Relaxed structures from a DFT study of Ga on Si's site near the interface of SiO2 on the polar faces of GaN

They can include metastable forms and reference structures, such as a clean host or a free molecule. Learned potentials proposed many of the starting structures, and made any amorphous part.

A periodic cell (Ga159H12N150O146Si65, net moment 1 μB), relaxed in HSE06:
532
Lattice="11.0371 11.4701 0 -11.9201 11.4701 0 0.483 -0.349 25.1699" pbc="T T T"
N 2.314 8.855 0.44
N -3.042 7.215 0.543
N -9.186 8.851 0.451
N -3.474 18.688 0.508
N -6.893 11.117 0.631
N 4.588 11.132 0.636
N -2.104 4.196 0.713
N 3.216 5.738 0.721
N 0.11 6.496 0.715
N -6.089 8.016 0.715
N 5.403 8.02 0.704
N -2.549 15.661 0.705
N 2.768 17.204 0.74
N -0.334 17.954 0.731
N -0.767 9.573 0.823
N 1.449 11.932 0.832
N -5.682 16.358 0.751
N 5.798 16.357 0.765
N -1.221 21.04 0.835
N -1.173 1.197 0.915
N 1.002 3.476 0.856
N -3.768 10.359 0.875
N 7.709 10.366 0.856
N -10.041 11.931 0.863
N -1.616 12.663 0.909
N -4.733 13.402 0.912
N 6.75 13.406 0.914
N 0.561 14.941 0.855
N -7.819 14.197 0.976
N 3.663 14.198 0.993
Ga -7.421 9.354 1.239
Ga 4.071 9.359 1.236
Ga -3.474 5.438 1.284
Ga 1.873 7.07 1.265
Ga -1.234 7.746 1.26
Ga -4.3 8.556 1.349
Ga 7.192 8.557 1.333
Ga -10.46 10.091 1.328
Ga 1.032 10.091 1.311
Ga -3.916 16.912 1.265
Ga 1.428 18.537 1.278
Ga -1.676 19.212 1.26
Ga -2.506 2.444 1.445
Ga 2.755 4.001 1.442
Ga -0.361 4.753 1.362
Ga 4.989 6.207 1.378
Ga -5.171 11.592 1.405
Ga 6.314 11.599 1.411
Ga -8.212 12.359 1.363
Ga 3.268 12.363 1.381
Ga -2.952 13.909 1.441
Ga -0.807 16.212 1.37
Ga 4.544 17.675 1.39
Ga 0.556 1.711 1.505
Ga -2.028 10.894 1.499
Ga 9.447 10.898 1.499
Ga 0.116 13.173 1.492
Ga -6.05 14.663 1.533
Ga 5.432 14.664 1.541
Ga 2.311 15.468 1.455
N 1.891 7.055 3.248
N -1.236 7.784 3.246
N -7.398 9.323 3.235
N 4.086 9.326 3.229
N -1.678 19.251 3.248
N -0.338 4.733 3.32
N -3.428 5.502 3.269
N 4.978 6.264 3.316
N -4.301 8.542 3.296
N 7.183 8.544 3.283
N 1.017 10.077 3.273
N -8.251 12.367 3.341
N 3.228 12.366 3.347
N -0.782 16.198 3.324
N -3.87 16.974 3.255
N 4.535 17.731 3.327
N 1.447 18.523 3.259
N 0.571 21.545 3.288
N 0.575 1.685 3.424
N 2.759 3.985 3.372
N -2.067 10.851 3.421
N 9.41 10.853 3.421
N -5.177 11.598 3.36
N 6.305 11.599 3.361
N 0.135 13.151 3.413
N -2.976 13.915 3.392
N 8.504 13.916 3.396
N -6.06 14.669 3.444
N 2.315 15.453 3.383
N 5.419 14.668 3.452
Ga 3.208 5.778 3.948
Ga 0.113 6.53 3.903
Ga -2.98 7.268 3.942
Ga -6.076 8.055 3.935
Ga 5.408 8.055 3.926
Ga -9.141 8.821 3.939
Ga 2.342 8.822 3.93
Ga -0.741 9.546 3.945
Ga -0.331 17.998 3.907
Ga -3.421 18.737 3.939
Ga -1.186 21.016 3.95
Ga -1.197 1.177 4.028
Ga 0.992 3.483 3.998
Ga -2.108 4.248 3.967
Ga -5.171 5.004 3.991
Ga -3.85 10.322 3.976
Ga 7.631 10.321 3.978
Ga -6.944 11.086 3.968
Ga 4.538 11.086 3.97
Ga -10.017 11.853 3.969
Ga 1.46 11.851 3.968
Ga -1.638 12.646 4.022
Ga -4.737 13.379 4.014
Ga 6.745 13.38 4.02
Ga -7.845 14.157 4.006
Ga 3.635 14.158 4.013
Ga 0.547 14.947 3.999
Ga -2.555 15.718 3.963
Ga -5.612 16.475 3.981
Ga 2.764 17.247 3.957
N 0.992 3.467 5.927
N -2.111 4.25 5.916
N 3.224 5.767 5.892
N 0.122 6.526 5.874
N -2.977 7.28 5.903
N -6.059 8.052 5.903
N 5.422 8.054 5.895
N -9.134 8.831 5.898
N 2.347 8.832 5.889
N -0.734 9.559 5.896
N -3.847 10.325 5.928
N 7.632 10.326 5.93
N -6.939 11.092 5.929
N 4.542 11.094 5.928
N -10.031 11.854 5.92
N 1.448 11.854 5.918
N -4.751 13.39 5.947
N 0.549 14.935 5.928
N -2.556 15.72 5.912
N -5.621 16.478 5.926
N 5.859 16.477 5.934
N 2.781 17.237 5.9
N -0.321 17.995 5.878
N -3.42 18.75 5.9
N -1.178 21.029 5.901
N -1.639 12.637 5.966
N 9.841 12.637 5.972
N 6.73 13.39 5.952
N -7.848 14.168 5.954
N 3.631 14.167 5.959
Ga -0.335 4.736 6.531
Ga 1.901 7.041 6.498
Ga -1.212 7.793 6.534
Ga -2.067 10.821 6.54
Ga 9.412 10.822 6.545
Ga -2.985 13.926 6.533
Ga 8.496 13.928 6.54
Ga -0.779 16.205 6.529
Ga 1.458 18.511 6.506
Ga -1.655 19.264 6.536
Ga 0.591 1.677 6.565
Ga 2.745 3.999 6.554
Ga -3.428 5.512 6.593
Ga 4.979 6.275 6.569
Ga -4.295 8.549 6.57
Ga 7.184 8.549 6.569
Ga -7.372 9.313 6.575
Ga 4.109 9.314 6.569
Ga 1.011 10.083 6.569
Ga -5.169 11.602 6.565
Ga 6.312 11.602 6.569
Ga -8.274 12.367 6.554
Ga 3.205 12.366 6.555
Ga 0.147 13.146 6.562
Ga -6.067 14.692 6.555
Ga 5.413 14.691 6.559
Ga 2.302 15.468 6.556
Ga -3.873 16.983 6.591
Ga 4.537 17.744 6.576
Ga 0.568 21.554 6.575
N 1.925 7.045 8.422
N 1.483 18.516 8.432
N 0.607 1.67 8.52
N 2.715 4.013 8.492
N -0.34 4.716 8.473
N 4.987 6.275 8.53
N -1.217 7.798 8.486
N -4.283 8.556 8.533
N 7.196 8.557 8.532
N -7.354 9.314 8.548
N 4.128 9.317 8.54
N 1.014 10.093 8.541
N -2.046 10.81 8.488
N 9.435 10.811 8.492
N -5.157 11.608 8.518
N 6.322 11.61 8.523
N -8.279 12.373 8.503
N 3.201 12.372 8.504
N 0.162 13.14 8.515
N -3 13.926 8.458
N 8.48 13.928 8.465
N -6.078 14.703 8.501
N 5.402 14.701 8.504
N 2.272 15.481 8.495
N -0.784 16.187 8.471
N 4.545 17.742 8.537
N -1.66 19.27 8.489
N 0.572 21.563 8.549
N -3.448 5.51 8.555
N -3.893 16.98 8.554
Ga 0.158 6.521 8.996
Ga -1.654 12.643 9.004
Ga 9.827 12.645 9.009
Ga -0.286 17.991 8.996
Ga -2.107 4.224 9.13
Ga 2.334 8.795 9.123
Ga -6.933 11.133 9.116
Ga 4.546 11.133 9.119
Ga -4.757 13.418 9.12
Ga 6.724 13.42 9.126
Ga -7.874 14.201 9.054
Ga 3.606 14.2 9.056
Ga -2.552 15.692 9.123
Ga 1.889 20.266 9.139
Ga 0.974 3.461 9.184
Ga 3.212 5.776 9.169
Ga -2.968 7.284 9.194
Ga -6.019 8.025 9.202
Ga 5.459 8.028 9.201
Ga -0.732 9.543 9.197
Ga -3.806 10.341 9.159
Ga 7.674 10.342 9.159
Ga -10.014 11.867 9.224
Ga 1.463 11.868 9.214
Ga 0.53 14.931 9.18
Ga -5.662 16.46 9.241
Ga 5.823 16.457 9.241
Ga 2.77 17.243 9.174
Ga -3.41 18.754 9.194
Ga -1.173 21.014 9.204
N 0.223 6.524 10.86
N -1.686 12.655 10.879
N 9.795 12.658 10.882
N -7.934 14.234 10.937
N 3.546 14.233 10.938
N -0.221 17.993 10.86
N -2.121 4.212 11.069
N 3.225 5.774 11.088
N 2.376 8.801 11.061
N -3.736 10.37 11.104
N 7.746 10.372 11.103
N -6.942 11.15 11.093
N 4.537 11.154 11.104
N -4.792 13.427 11.064
N 6.688 13.431 11.072
N -2.567 15.679 11.06
N 2.784 17.237 11.096
N 1.933 20.273 11.086
N 0.897 3.433 11.206
N -2.968 7.272 11.168
N -5.994 8.053 11.22
N 5.484 8.059 11.218
N -0.686 9.488 11.236
N 0.452 14.902 11.2
N -3.411 18.742 11.168
N -1.127 20.96 11.246
N -9.986 11.879 11.273
N 1.488 11.883 11.263
N -5.712 16.436 11.261
N 5.779 16.429 11.253
Ga -7.349 9.343 11.46
Ga 4.124 9.345 11.463
Ga -0.374 4.85 11.603
Ga -2.998 13.886 11.648
Ga -0.82 16.316 11.595
Ga 0.438 1.575 11.701
Ga -1.13 7.599 11.661
Ga -1.939 10.91 11.662
Ga 9.544 10.915 11.662
Ga -5.121 11.633 11.687
Ga 6.363 11.634 11.687
Ga -8.167 12.518 11.716
Ga 3.305 12.52 11.714
Ga -0.008 13.045 11.686
Ga 8.486 13.889 11.654
Ga -6.198 14.591 11.705
Ga 5.28 14.593 11.713
Ga -1.573 19.069 11.662
Ga 2.717 4.006 11.774
Ga -3.456 5.456 11.776
Ga 1.895 7.009 11.769
Ga 2.272 15.469 11.78
Ga -3.903 16.923 11.765
Ga 1.45 18.472 11.774
Ga -4.206 8.622 11.874
Ga 7.273 8.625 11.869
Ga -10.378 10.04 11.917
Ga 1.102 10.038 11.884
Ga 4.898 6.286 11.965
Ga 4.471 17.739 11.952
O -1.295 17.518 13.046
O -0.85 6.067 13.051
O -0.956 11.804 13.163
O 10.565 11.841 13.161
O -6.998 13.49 13.167
O 4.451 13.543 13.193
H 2.743 3.969 13.302
H 1.686 6.965 13.286
H 2.275 15.397 13.309
H 1.224 18.409 13.287
O -5.277 11.287 13.421
O 6.254 11.336 13.433
O -2.972 13.463 13.409
O 8.533 13.475 13.417
O -3.282 5.335 13.568
O 1.566 9.779 13.602
O -3.729 16.774 13.553
O -4.057 8.94 13.665
O 7.427 8.955 13.657
O -9.992 9.779 13.661
O 4.699 6.504 13.78
O 4.34 17.845 13.775
Si -1.858 5.589 14.248
Si -2.091 12.401 14.231
Si 9.425 12.42 14.233
Si -2.311 17.049 14.238
Si -4.396 10.355 14.382
Si 7.127 10.377 14.375
O -2.978 11.127 14.716
O 8.565 11.119 14.696
Si -6.945 13.862 14.771
Si 4.528 13.912 14.796
O -1.304 4.246 14.927
Si -9.093 9.486 14.949
Si 2.403 9.546 14.94
O 3.676 10.565 14.887
O -5.866 15.092 14.856
O 5.628 15.12 14.882
O 2.705 19.533 14.909
O -7.923 10.619 14.983
O -1.764 15.723 14.954
O 3.001 8.052 15.097
Si 3.48 18.131 15.11
Si 3.872 6.689 15.159
O -8.425 14.323 15.212
O -1.825 6.8 15.32
O 3.077 14.386 15.324
O 2.369 16.945 15.313
O -2.296 18.291 15.275
O 2.84 5.435 15.355
O -1.336 13.15 15.444
O -0.879 1.691 15.465
O 0.999 3.498 15.704
O -5.358 10.231 15.693
O 6.19 10.278 15.704
O -6.483 12.651 15.723
O 5 12.675 15.704
O 0.542 14.956 15.675
Si -0.568 3.217 15.928
Si 2.534 3.95 15.914
Si 4.803 11.082 15.931
Si -1.026 14.668 15.923
Si 2.049 15.483 15.922
Si -6.721 11.062 15.979
O -4.549 17.301 16.011
O -4.084 5.834 16.064
Si -5.138 15.773 16.14
O 1.523 9.939 16.216
Si 6.343 15.784 16.179
O 1.085 21.022 16.302
Si -3.407 18.403 16.431
O -6.697 6.768 16.52
O 4.791 6.776 16.534
Si -2.933 6.934 16.476
O -3.249 8.514 16.679
O 8.185 8.51 16.654
O -4.007 14.759 16.675
O 7.461 14.757 16.718
O -0.994 9.96 16.805
O -1.425 21.316 16.847
O -6.279 15.895 17.279
O 5.179 15.907 17.303
Si 0.506 9.789 17.437
O 4.287 10.833 17.446
O -1.125 3.39 17.454
O 2.8 3.897 17.478
Si 9.019 9.637 17.481
Si -2.431 9.668 17.489
O -7.196 10.776 17.496
O -1.573 14.803 17.459
O 2.173 15.571 17.507
Si 0.043 21.042 17.504
O -3.391 10.951 17.69
O 8.128 10.976 17.67
Si 5.26 5.904 17.84
Si 4.815 17.398 17.844
O -2.366 6.475 17.92
O -2.823 17.926 17.86
Si -2.64 3.22 18.047
Si -3.106 14.659 18.026
O 0.712 8.378 18.165
O 0.075 19.621 18.301
O -10.591 10.775 18.526
O 0.811 11.011 18.483
O -4.9 6.424 18.682
O 6.584 6.406 18.681
O -3.367 13.279 18.802
O 8.211 13.295 18.821
Si 2.772 4.725 18.854
O 4.043 5.751 18.877
Si 2.287 16.331 18.906
O 3.598 17.288 18.896
O 1.412 5.522 19.038
O -2.015 9.235 19.002
O 9.365 9.188 19.002
Si -7.021 11.228 19.04
Si 4.484 11.371 18.953
Si -3.906 11.773 18.999
Si 7.607 11.812 18.969
Si -3.804 17.419 19.048
O -3.136 4.359 19.096
Si -3.376 5.966 19.089
O 6.012 11.846 19.099
O -3.571 15.814 19.072
O -5.489 11.697 19.195
O 3.541 12.659 19.225
O 0.988 17.25 19.192
O -7.926 12.539 19.312
Ga 0.858 7.149 19.452
Si 0.526 18.747 19.59
O 2.985 3.577 19.95
O -7.44 9.973 20.006
O 4.128 10.124 19.968
O 2.446 15.129 19.954
O 2.544 8.008 20.105
Si -10.73 11.299 20.058
Si 0.746 11.361 20.058
O 1.809 19.471 20.248
O 1.644 1.362 20.287
O -3.282 11.098 20.335
O 8.145 11.08 20.317
Si -8.782 13.501 20.298
Si 2.714 13.583 20.283
Si -2.022 10.097 20.381
Si 9.418 10.091 20.35
O 1.255 12.859 20.394
O -3.34 18.068 20.444
O -2.974 6.615 20.498
O 10.694 11.066 20.492
O -0.745 11.07 20.584
O -0.716 18.596 20.642
O -0.331 7.062 20.778
Si -8.613 9.328 20.936
Si 2.991 9.435 20.877
O 1.709 10.378 20.91
O -9.794 10.424 21.033
Si -1.784 7.343 21.338
Si -2.18 18.822 21.284
O -2.088 8.937 21.483
O -2.482 20.405 21.463
O 3.622 13.685 21.61
O -7.982 13.605 21.693
O 3.247 8.794 22.337
O -6.557 11.494 22.363
O 4.821 11.49 22.416
O -8.251 8.897 22.466
Si -7.093 12.923 22.826
Si 4.396 12.981 22.818
O -2.297 18.231 22.814
O -1.886 6.753 22.869
O -5.794 8.947 23.44
O 5.661 8.976 23.45
O 4.93 4.518 23.496
O 1.157 7.668 23.528
O 4.465 15.919 23.541
O -0.879 16.075 23.545
O 0.678 19.106 23.532
O -1.686 2.241 23.629
O -0.426 4.608 23.557
O 2.324 5.056 23.565
O -5.904 13.718 23.592
O -2.132 13.701 23.625
O 5.637 13.707 23.566
O -3.568 15.878 23.645
O 1.877 16.489 23.589
O -3.121 4.414 23.659
O -4.543 6.544 23.697
O 6.952 6.579 23.661
O 0.658 12.582 23.718
O 1.123 1.172 23.751
O 4.244 6.936 23.829
O 8.281 8.647 23.837
Si 2.368 8.67 23.756
O 1.88 10.226 23.792
Ga -5.885 10.685 23.812
Ga 5.594 10.719 23.835
O 9.898 10.654 23.844
O -4.145 11.219 23.846
O 7.336 11.226 23.815
O 3.812 18.364 23.826
Si 1.848 20.156 23.79
Ga 0.758 5.915 23.915
O -3.227 8.629 23.874
O -9.827 10.187 23.884
O -1.588 10.626 23.856
O 3.216 12.658 23.948
Ga 0.319 17.359 23.941
Si -3.413 18.533 23.941
Si -2.997 7.046 23.985
O -8.215 12.476 23.979
Ga -5.327 15.474 23.97
Ga 6.16 15.477 23.981
Ga -0.624 0.895 24.109
Si -1.689 3.778 24.058
Si 3.77 5.391 24.097
Si -5.772 7.55 24.119
Si 5.719 7.568 24.11
Ga -1.083 12.342 24.105
Si -2.137 15.239 24.051
Si 3.324 16.836 24.116
Si 1.908 11.769 24.247
Si -3.055 10.157 24.277
Si 8.433 10.175 24.259
Si -9.608 11.733 24.276
H 1.496 3.071 25.005
H -0.357 9.339 24.978
H 1.065 14.554 25.003
H -0.79 20.813 24.991
H -4.282 13.014 25.058
H 7.2 13.024 25.06
H -7.251 13.862 25.133
H 4.203 13.864 25.148
